According to hybrid DFT (HSE06), Zn3BeSe4 in P-4m2 has a calculated smallest direct gap of 2.67 eV.

According to hybrid DFT (HSE06), ordered CdSe1.5S0.5 in Pm has a calculated smallest direct gap of 1.46 eV.

At the hybrid DFT (HSE06) level, lithium beryllium arsenide (LiBeAs) in P4/nmm shows a calculated smallest direct gap of 1.92 eV.

According to hybrid DFT (HSE06), NaLiYScSeS3 in R-3m has a calculated smallest direct gap of 3.25 eV.